Calculated properties

HfSnSe4 (No. 10) by r2SCAN+rVV10 → closest Hf–Se contact distance 2.67 Å, closest Sn–Se contact distance 2.69 Å
Zr6FeTe2 (No. 189), (10-10) face, Zr termination above Te by r2SCAN meta-GGA → surface energy 1.1 J/m2
SmAuSn (No. 186), (0001) face, a half layer of Sm termination above Au and, on the other side, a half layer of Sm termination above Sn by r2SCAN meta-GGA → mean E_surf 1.28 J/m2, azimuthally averaged mean surface stress (tensile > 0) 0.6 N/m
cubic perovskite BaMoO3 (No. 221), (111) face, BaO3 termination above Mo by r2SCAN meta-GGA → WF 2.1 eV